molybdenum phosphide in #187, freestanding 2.39 nm (0001) film, 15 atomic planes, both outermost planes Mo, [11-20] transport at 300 K | r²SCAN (remark: not checked against measurements) | ballistic conductance per width: 17.9 G₀/nm | ballistic conductance per cross-sectional area: 0.581 ×10¹⁵ S/m² | ratio to the bulk's ballistic conductance per area: 0.968 | ratio to the bulk's conductivity (at the same constant relaxation time): 0.660
IrAl in #221, freestanding 1.06 nm (110) film, 5 atomic layers thick, top surface covered by an ordered nitrogen overlayer at 7.9 atoms nm⁻², T = 300 K, current ∥ [001] | r²SCAN (remark: not checked against measurements; the adsorbed layer is unstable against desorbing as molecules) | ballistic conductance per width (Fermi level shifted by -0.2 eV): 10.5 G₀/nm | ballistic conductance per width (Fermi level shifted by -0.1 eV): 9.68 G₀/nm | ballistic conductance per width (Fermi level shifted by +0.1 eV): 8.48 G₀/nm | ballistic conductance per width (Fermi level shifted by +0.2 eV): 8.33 G₀/nm